Computed values

At the r2SCAN meta-GGA level, monoclinic Sr2Au2Zn3Si3 (space group C2, monoclinic) (remark: doubtful: the cell and its end members may not have kept one structure) shows an E_mix (ref. SrAuZn3 and SrAuSi3, both I4mm) of 13.09 meV/atom.